Ba3Fe2O5Te (P4/mmm) / r2SCAN meta-GGA / calculated hydrostatic deformation potential of the lowest direct gap (dE/d ln V): -5.71 eV / d ln μ/d ln V of the magnetic moment μ: 0.09 / bulk modulus B: 84.6 GPa
NaMgP (P4/nmm) / r2SCAN meta-GGA / calculated hydrostatic deformation potential of the lowest direct gap (dE/d ln V): -5.06 eV / bulk modulus B: 40.6 GPa